| Compound | Space group | Theory | Highest long-lived on-site d-electron moment in the paramagnetic (PM) phase [μB] | Largest equal-time local magnetic moment of any d shell [μB] | Mass enhancement m*/m |
|---|---|---|---|---|---|
| NaTiSe2 | I-4m2, #119 | PBEsol+DMFT | 0.553 | 1.593 | 1.530 |
| Cr2AlB | P63/mmc | PBEsol+DMFT | 0.333 | 1.927 | 1.333 |